Calculated properties

Compound	System	Functional	Remark	ΔΦ [eV]
bare (110)-oriented copper surface	ordered monolayer of the amine C10H6F17N (R-NH2 → RNH2*, R = 1H,1H,2H,2H-perfluorodecyl), 3.72 molecules per nm², 2 per cell	rev-vdW-DF2	this kind of calculation missed its lab check; such changes were mostly too negative; a thicker slab binds a little more weakly	-1.16
bare (110)-oriented molybdenum surface	ordered monolayer of the sulfonic acid C10H5F17O3S (R-SO3H → RSO3* + ½ H2, R = 1H,1H,2H,2H-perfluorodecyl), 3.58 molecules per nm², 1 per cell	r²SCAN+rVV10 on rev-vdW-DF2 geometries	this kind of calculation missed its lab check; such changes were mostly too negative	-0.15